[r2SCAN+rVV10] 0.25 ML O(hcp)/Ru(0001)-(2×2), surface Ru atom (bonded to H and 9 Ru, and to Si of the adsorbate; 1.2 Å below the adsorbate-free surface's top heavy atom) beside reacted SiH4 (split into SiH2 (on Ru) and 2 × H (on Ru)), coverage 0.99 per nm² (remark: other products may be lower): bond distance R(Ru–H) = 1.70 angstrom, shortest Ru-Ru bond distance = 2.61 angstrom, longest Ru–Ru bond = 2.77 angstrom, substrate–adsorbate bond distance d(Ru–Si) = 2.35 angstrom